Simulation summary

## bare W(110), HfCl4 adsorbed on a full inhibitor layer of N,N-dimethylaniline (bound by PhNMe2 → C8H10N* + ½ H2; 2.0 per nm²), less one molecule per cell,, 1.48 nm² cell
transition-state theory on rev-vdW-DF2//r2SCAN+rVV10 results
remark: not checked against measurements; with estimated vibrations
molecular desorption activation energy from the local Arrhenius slope at 250 °C: 3.10 eV
log10 k$_{des}$ (k$_{des}$ in s⁻¹) for desorption of the intact molecule at 150 °C: -18.6
log10 k$_{des}$ (k$_{des}$ in s⁻¹) for desorption of the intact molecule at 250 °C: -11.5
log10 k$_{des}$ (k$_{des}$ in s⁻¹) for desorption of the intact molecule at 350 °C: -6.7

## bare Ru(0001) surface, tetrakis(tert-butoxo)hafnium adsorbed on a full inhibitor layer of butanal (bound by butanal → C4H7O* + ½ H2; 3.8 per nm²), less one molecule per cell,, 1.57 nm² cell
transition-state theory on optB88-vdW//r2SCAN+rVV10 results
remark: not checked against measurements; the inhibitors move aside, over an unknown barrier; with estimated vibrations
molecular desorption activation energy from the local Arrhenius slope at 250 °C: 1.45 eV
log10 k$_{des}$ (k$_{des}$ in s⁻¹) for desorption of the intact molecule at 150 °C: 3.5
log10 k$_{des}$ (k$_{des}$ in s⁻¹) for desorption of the intact molecule at 250 °C: 6.8
log10 k$_{des}$ (k$_{des}$ in s⁻¹) for desorption of the intact molecule at 350 °C: 9.1

## amorphous SiO$_{2}$ surface bearing 4.1 OH groups per nm², tris(acetylacetonato)ruthenium adsorbed on a full inhibitor layer of acetic acid (bound by AcOH + OH* → C2H3O2* + H2O; 3.4 per nm²), less one molecule per cell,, 1.45 nm² cell
transition-state theory on optB88-vdW//r2SCAN+rVV10 results
remark: not checked against measurements; crowded by its periodic images; one patch of a glass that a learned potential made; the slab has a lower form; with estimated vibrations
molecular desorption activation energy from the local Arrhenius slope at 250 °C: 1.50 eV
log10 k$_{des}$ (k$_{des}$ in s⁻¹) for desorption of the intact molecule at 150 °C: 1.4
log10 k$_{des}$ (k$_{des}$ in s⁻¹) for desorption of the intact molecule at 250 °C: 4.9
log10 k$_{des}$ (k$_{des}$ in s⁻¹) for desorption of the intact molecule at 350 °C: 7.1

## amorphous MoO3 with 4.1 OH per nm² (a model of molybdenum's native oxide), tetrakis(ethylmethylamido)hafnium adsorbed, 1.46 nm² cell
transition-state theory on rev-vdW-DF2//r2SCAN+rVV10 results
remark: not checked against measurements; an electron probably moves on adsorption; one patch of a glass that a learned potential made
molecular desorption activation energy from the local Arrhenius slope at 250 °C: 1.71 eV
log10 k$_{des}$ (k$_{des}$ in s⁻¹) for desorption of the intact molecule at 150 °C: -1.6
log10 k$_{des}$ (k$_{des}$ in s⁻¹) for desorption of the intact molecule at 250 °C: 2.4
log10 k$_{des}$ (k$_{des}$ in s⁻¹) for desorption of the intact molecule at 350 °C: 5.0
log10 k$_{des}$ (k$_{des}$ in s⁻¹) for desorption of the intact molecule at 450 °C: 6.9

## β-Si$_{3}$N$_{4}$(0001) with 6.0 OH/nm² and 6.0 NH/nm², MoO2Cl2 adsorbed on a full inhibitor layer of (dimethylamino)trimethylsilane (bound by SiMe3(NMe2) + H* → SiC3H9* + C2H7N; 2.0 per nm²), less one molecule per cell,, 1.50 nm² cell
transition-state theory on optB88-vdW//r2SCAN+rVV10 results
remark: not checked against measurements; the slab has a lower form; with estimated vibrations
molecular desorption activation energy from the local Arrhenius slope at 400 °C: 0.77 eV
log10 k$_{des}$ (k$_{des}$ in s⁻¹) for desorption of the intact molecule at 250 °C: 9.5
log10 k$_{des}$ (k$_{des}$ in s⁻¹) for desorption of the intact molecule at 400 °C: 11.2
log10 k$_{des}$ (k$_{des}$ in s⁻¹) for desorption of the intact molecule at 550 °C: 12.3

## bare Mo(110) surface, MoCl5 adsorbed on a full inhibitor layer of butanethiol (bound by BuSH → C4H9S* + ½ H2; 5.9 per nm²), 1.54 nm² cell
transition-state theory on r2SCAN+rVV10 results
remark: not checked against measurements; each molecule is taken to wait as the bound ion; it binds more strongly between the inhibitors; the adsorbed precursor is ionized, so this holds only at about one per cell; with estimated vibrations
molecular desorption activation energy from the local Arrhenius slope at 400 °C: 1.60 eV
log10 of the desorption prefactor of the molecularly adsorbed species in s⁻¹ at 400 °C: 16.8
log10 k$_{des}$ (k$_{des}$ in s⁻¹) for desorption of the intact molecule at 250 °C: 1.4
log10 k$_{des}$ (k$_{des}$ in s⁻¹) for desorption of the intact molecule at 400 °C: 4.8
log10 k$_{des}$ (k$_{des}$ in s⁻¹) for desorption of the intact molecule at 550 °C: 7.0

## amorphous HfO$_{2}$ surface bearing 6.7 OH groups per nm², tetrakis(ethylmethylamido)hafnium adsorbed on a full inhibitor layer of trimethoxy(propyl)silane (bound by Si(nPr)(OMe)3 + H* → SiC5H13O2* + CH4O; 2.5 per nm²), less one molecule per cell,, 1.19 nm² cell
transition-state theory on ωB97M-V//r2SCAN+rVV10 results
remark: not checked against measurements; crowded by its periodic images; one patch of a glass that a learned potential made; with estimated vibrations
molecular desorption activation energy from the local Arrhenius slope at 250 °C: 0.99 eV
log10 k$_{des}$ (k$_{des}$ in s⁻¹) for desorption of the intact molecule at 150 °C: 8.6
log10 k$_{des}$ (k$_{des}$ in s⁻¹) for desorption of the intact molecule at 250 °C: 10.9
log10 k$_{des}$ (k$_{des}$ in s⁻¹) for desorption of the intact molecule at 350 °C: 12.4

## amorphous Al$_{2}$O$_{3}$ surface bearing 7.2 OH groups per nm², bis(tert-butylimido)bis(dimethylamido)molybdenum adsorbed on a full inhibitor layer of aniline (bound by aniline + OH* → C6H6N* + H2O; 4.5 per nm²), less one molecule per cell,, 1.11 nm² cell
transition-state theory on HSE06-D3(BJ)//r2SCAN+rVV10 results
remark: not checked against measurements; crowded by its periodic images; one patch of a glass that a learned potential made; the slab has a lower form; with estimated vibrations
molecular desorption activation energy from the local Arrhenius slope at 250 °C: 0.80 eV
log10 k$_{des}$ (k$_{des}$ in s⁻¹) for desorption of the intact molecule at 150 °C: 10.1
log10 k$_{des}$ (k$_{des}$ in s⁻¹) for desorption of the intact molecule at 250 °C: 12.0

## wurtzite-type CoO(0001) surface with a bridging OH coverage of 5.7 nm⁻² (model of the native oxide of Co), tetrakis(ethylmethylamido)hafnium adsorbed, 1.40 nm² cell
transition-state theory on optB88-vdW//r2SCAN+rVV10 results
remark: not checked against measurements; includes a rearrangement of the surface; this method nearly closes the oxide's gap
molecular desorption activation energy from the local Arrhenius slope at 250 °C: 2.15 eV
log10 k$_{des}$ (k$_{des}$ in s⁻¹) for desorption of the intact molecule at 150 °C: -1.7
log10 k$_{des}$ (k$_{des}$ in s⁻¹) for desorption of the intact molecule at 250 °C: 3.2
log10 k$_{des}$ (k$_{des}$ in s⁻¹) for desorption of the intact molecule at 350 °C: 6.5
log10 k$_{des}$ (k$_{des}$ in s⁻¹) for desorption of the intact molecule at 450 °C: 8.9

## bare Cu(111) surface, H2O adsorbed on a full inhibitor layer of HCOOH (bound by HCOOH → CHO2* + ½ H2; 6.7 per nm²), 1.48 nm² cell
transition-state theory on r2SCAN+rVV10 results
remark: this method missed its lab check on layers' densities and losses; includes a rearrangement of the surface
molecular desorption activation energy from the local Arrhenius slope at 250 °C: 0.60 eV
log10 of the desorption prefactor of the molecularly adsorbed species in s⁻¹ at 250 °C: 17.1
log10 k$_{des}$ (k$_{des}$ in s⁻¹) for desorption of the intact molecule at 150 °C: 10.0
log10 k$_{des}$ (k$_{des}$ in s⁻¹) for desorption of the intact molecule at 250 °C: 11.4
log10 k$_{des}$ (k$_{des}$ in s⁻¹) for desorption of the intact molecule at 350 °C: 12.3
log10 k$_{des}$ (k$_{des}$ in s⁻¹) for desorption of the intact molecule at 450 °C: 12.9

## 4H-SiC(0001):H (one Si–H bond per topmost Si), bis(ethylcyclopentadienyl)ruthenium adsorbed, 0.98 nm² cell
transition-state theory on r2SCAN+rVV10 results
remark: not checked against measurements; crowded by its periodic images; on the hexagonally stacked one of this polytype's two terraces
molecular desorption activation energy from the local Arrhenius slope at 250 °C: 0.51 eV
log10 of the desorption prefactor of the molecularly adsorbed species in s⁻¹ at 250 °C: 16.8
log10 k$_{des}$ (k$_{des}$ in s⁻¹) for desorption of the intact molecule at 150 °C: 10.7
log10 k$_{des}$ (k$_{des}$ in s⁻¹) for desorption of the intact molecule at 250 °C: 11.9
log10 k$_{des}$ (k$_{des}$ in s⁻¹) for desorption of the intact molecule at 350 °C: 12.7

## Si(100)-(2×1), with one H on each dimer atom, carrying the product of Si-H* + RuCpEt(CO)2 → Si-RuEt(CO)2* + CpH, H2 adsorbed, 1.18 nm² cell
transition-state theory on optB88-vdW//r2SCAN+rVV10 results
remark: not checked against measurements; includes a rearrangement of the surface
molecular desorption activation energy from the local Arrhenius slope at 250 °C: 0.62 eV
log10 k$_{des}$ (k$_{des}$ in s⁻¹) for desorption of the intact molecule at 150 °C: 8.0
log10 k$_{des}$ (k$_{des}$ in s⁻¹) for desorption of the intact molecule at 250 °C: 9.4
log10 k$_{des}$ (k$_{des}$ in s⁻¹) for desorption of the intact molecule at 350 °C: 10.3
log10 k$_{des}$ (k$_{des}$ in s⁻¹) for desorption of the intact molecule at 450 °C: 11.0

## (3 NH$_{2}$ + 1 NH$_{3}$) per 4 top Al atoms on AlN(0001), bis(tert-butylimido)bis(dimethylamido)molybdenum adsorbed, 1.00 nm² cell
transition-state theory on rev-vdW-DF2//r2SCAN+rVV10 results
remark: not checked against measurements; crowded by its periodic images; the polar slab has an unscreened field
molecular desorption activation energy from the local Arrhenius slope at 250 °C: 0.76 eV
log10 k$_{des}$ (k$_{des}$ in s⁻¹) for desorption of the intact molecule at 150 °C: 9.7
log10 k$_{des}$ (k$_{des}$ in s⁻¹) for desorption of the intact molecule at 250 °C: 11.5
log10 k$_{des}$ (k$_{des}$ in s⁻¹) for desorption of the intact molecule at 350 °C: 12.7

## amorphous TiO$_{2}$ surface bearing 4.1 OH groups per nm², MoCl5 adsorbed on a full inhibitor layer of aniline (bound by aniline + OH* → C6H6N* + H2O; 2.7 per nm²), 1.46 nm² cell
transition-state theory on HSE06-D3(BJ)//r2SCAN+rVV10 results
remark: not checked against measurements; its electronic state is in doubt; one patch of a glass that a learned potential made; with estimated vibrations
molecular desorption activation energy from the local Arrhenius slope at 400 °C: 1.61 eV
log10 k$_{des}$ (k$_{des}$ in s⁻¹) for desorption of the intact molecule at 250 °C: 3.1
log10 k$_{des}$ (k$_{des}$ in s⁻¹) for desorption of the intact molecule at 400 °C: 6.5
log10 k$_{des}$ (k$_{des}$ in s⁻¹) for desorption of the intact molecule at 550 °C: 8.7

## bare TiN(100), bis(ethylcyclopentadienyl)ruthenium adsorbed on a full inhibitor layer of butylamine (bound by BuNH2 → C4H10N* + ½ H2; 5.6 per nm²), less one molecule per cell,, 1.78 nm² cell
transition-state theory on optB88-vdW//r2SCAN+rVV10 results
remark: not checked against measurements; with estimated vibrations
molecular desorption activation energy from the local Arrhenius slope at 250 °C: 1.02 eV
log10 k$_{des}$ (k$_{des}$ in s⁻¹) for desorption of the intact molecule at 150 °C: 6.0
log10 k$_{des}$ (k$_{des}$ in s⁻¹) for desorption of the intact molecule at 250 °C: 8.4
log10 k$_{des}$ (k$_{des}$ in s⁻¹) for desorption of the intact molecule at 350 °C: 10.0

## hydroxylated monoclinic ZrO$_{2}$ (-111) surface with a bridging OH density of 4.5 nm⁻², bis(cyclopentadienyl)ruthenium adsorbed, 1.33 nm² cell
transition-state theory on r2SCAN+rVV10 results
remark: not checked against measurements
molecular desorption activation energy from the local Arrhenius slope at 250 °C: 0.77 eV
log10 of the desorption prefactor of the molecularly adsorbed species in s⁻¹ at 250 °C: 16.6
log10 k$_{des}$ (k$_{des}$ in s⁻¹) for desorption of the intact molecule at 150 °C: 7.5
log10 k$_{des}$ (k$_{des}$ in s⁻¹) for desorption of the intact molecule at 250 °C: 9.3
log10 k$_{des}$ (k$_{des}$ in s⁻¹) for desorption of the intact molecule at 350 °C: 10.4
log10 k$_{des}$ (k$_{des}$ in s⁻¹) for desorption of the intact molecule at 450 °C: 11.3